First-principles data

Co6NiTa2Ti2 [P3m1]; MACE-MPA-0 (machine-learned potential); elastic constant C44 38.67 GPa; Poisson's ratio νH in the Hill approximation 0.371; longitudinal sound velocity vl (polycrystalline) 5.295 km s⁻¹; speed of sound (shear waves, polycrystal) 2.398 km s⁻¹; θD from elastic constants 341.9 K
barium scandium tantalum oxide (Ba2ScTaO6) [Pmm2]; MS2; atomic volume 14.1 Å^3/atom
scandium aluminum nitride (Sc4Al3N7) [R3m]; r²SCAN; formation energy -1.79 eV/atom
europium lanthanum palladium arsenide (EuLaPd2As2) [P-3m1]; PBEsol; formation energy -1.18 eV/atom
intermetallic Ca2NiAu3Ga4 [P-4m2], +3.6% isotropic strain within the (100) plane; HSE06; calculated energy gap 0.00 eV
Sr2Sc2O5 [P4/mmm], -1% uniaxial strain along [100]; PBEsol; strain energy 0.044 meV/atom; axial stress under uniaxial loading (tensile positive) -0.102 GPa
C10H4Bi2S2 [P21/c], -1% isotropic strain within the (001) plane; HSE06+D3(BJ); atomic volume 13.4 Å^3/atom
lead ruthenium tantalum oxide (Pb2RuTaO6) [P4/mmm], under 5 GPa; r²SCAN; volume change -2.413 %
intermetallic URuGa5 [P4/mmm], [110]–[001] shear strain: +3.6%; PBEsol+SOC (remark: not the ground state; doubtful); net magnetic moment μ 0.10 μ_B/atom
barium nickel oxide (Ba3NiO4) [R-3c], +0.5% isotropic strain within the (0001) plane; PBEsol; strain perpendicular to the (0001) plane -0.453 %
intermetallic Hf2Co2Cu [P4/mbm], lattice parameters set to Hf2Co2Au values; r²SCAN; average nearest-neighbor distance ⟨dNN⟩ 2.582 Å; average Cu-site bond length (14 nearest neighbors) 2.983 Å
HfMoZr4N6 [Pm], +2.4% uniaxial strain along [001]; rVV10; DOS within ~0.4 eV of EF 0.336 states/eV per atom
intermetallic HfCr4Ga3 [P4/mmm]; PET-OMat-S (machine-learned potential) (remark: without LO-TO splitting); highest phonon wavenumber at q = 0 (without LO–TO splitting) 238 cm⁻¹
YNbN2 [P3m1], P3m1 order with 12% unlike pairs; HSE06; calculated energy gap 0.00 eV
RuOCl2 [Immm], under 4 GPa; r2SCAN+D3(BJ); atomic volume 16.7 Å^3/atom
Ga2In2As3Sb [P3m1]; PET-OMat-S (machine-learned potential) (remark: without LO-TO splitting); highest phonon wavenumber at q = 0 (without LO–TO splitting) 234 cm⁻¹